| compound | space group | case | functional | remark | result |
|---|---|---|---|---|---|
| TaV₂W₂Si₁₀ | I4/mmm, No. 139 | - | optB88-vdW | - | D(E) averaged from about 0.4 eV below to about 0.4 eV above E_F 0.289 states/eV per atom |
| TiIr2 | Fd-3m | - | LDA | - | D(E) averaged from about 0.4 eV below to about 0.4 eV above E_F 1.252 states/eV per atom |
| Mg₃Y₃PtCuZn | P3, No. 143 | neutral Mg interstitial (Mgᵢ), 27-atom supercell | M11-L | - | D(E) averaged from about 0.4 eV below to about 0.4 eV above E_F 0.646 states/eV per atom |
| β-MoGe2 | I4/mmm | Lu substituting for Mo, 1 in 9 | r2SCAN | - | D(E) averaged from about 0.4 eV below to about 0.4 eV above E_F 0.272 states/eV per atom |
| BaSc2Ni9 | R-3m | Lu substituting for Sc, 12.5% Lu | SOGGA | - | D(E) averaged from about 0.4 eV below to about 0.4 eV above E_F 1.072 states/eV per atom; spin polarization near the Fermi level -9.96 %; largest atomic spin magnetic moment 0.118 μ_B |
| ScPd6Sn2 | P-62m | neutral Sc-on-Pd antisite (13-fold site), 27-atom cell | PBEsol | - | D(E) averaged from about 0.4 eV below to about 0.4 eV above E_F 0.329 states/eV per atom |
| MgRh₄Zn₂In | P4/mmm, No. 123 | neutral In antisite on the Zn site (In_Zn) (site 2 of 2), 32-atom supercell | BEEF-vdW | - | D(E) averaged from about 0.4 eV below to about 0.4 eV above E_F 0.538 states/eV per atom |
| Hf₂PdNiSi₄ | Pm, No. 6 | Ge replacing Si (Ge_Si) (site 4 of 4), 1/16 substitution | r2SCAN | - | D(E) averaged from about 0.4 eV below to about 0.4 eV above E_F 0.443 states/eV per atom |
| Co₅NiPt₂ | Amm2, No. 38 | - | PBEsol | - | D(E) averaged from about 0.4 eV below to about 0.4 eV above E_F 1.132 states/eV per atom; spin polarization near the Fermi level -57.59 %; largest atomic spin magnetic moment 1.729 μ_B; mixing energy relative to Co₅Pt₃ and Co₅Ni₃ in the Cmmm structure 4.908 meV per atom |
| Sc₃Co₂Zn₃ | P31m, No. 157 | In replacing Zn (In_Zn), 1/9 substitution | r2SCAN | - | D(E) averaged from about 0.4 eV below to about 0.4 eV above E_F 0.774 states/eV per atom |
| Y₂RhNi₃Ga₄ | C222, No. 21 | Fe replacing Ni (Fe_Ni) (4-fold site), 1/9 substitution | r2SCAN | - | D(E) averaged from about 0.4 eV below to about 0.4 eV above E_F 0.584 states/eV per atom; spin polarization near the Fermi level -2.26 %; net μ_spin per cell 2.409 μ_B; largest atomic spin magnetic moment 2.897 μ_B |
| Ba₃ScFe₂O₉ | P3̄m1, No. 164 | neutral Ba vacancy (V_Ba) (site 2 of 2), 30-atom supercell | HSE06 | - | D(E) averaged from about 0.4 eV below to about 0.4 eV above E_F 0.090 states/eV per atom; spin polarization near the Fermi level -26.29 %; net μ_spin per cell 12 μ_B; largest atomic spin magnetic moment 2.925 μ_B |
| Ta₃WO₆ | R3, No. 146 | - | SCAN+rVV10 | doubtful: the cells may differ in a second way, such as a distortion that only some of them made, so their differences needn't come from the stated change | D(E) averaged from about 0.4 eV below to about 0.4 eV above E_F 0.517 states/eV per atom |
| WNi₆Ga | P4/mmm, No. 123 | neutral W vacancy (V_W), 32-atom supercell | HSEsol | - | D(E) averaged from about 0.4 eV below to about 0.4 eV above E_F 0.362 states/eV per atom |
| Co₂HfSi₂ | I4/mmm, No. 139 | Zn replacing Co (Zn_Co), 1/10 substitution | vdW-DF2 | - | D(E) averaged from about 0.4 eV below to about 0.4 eV above E_F 0.637 states/eV per atom |
| Pt₂Al₃ | P3̄m1, No. 164 | Zn replacing Al (Zn_Al) (11-fold site), 1/27 substitution | HSE06 | - | D(E) averaged from about 0.4 eV below to about 0.4 eV above E_F 0.169 states/eV per atom |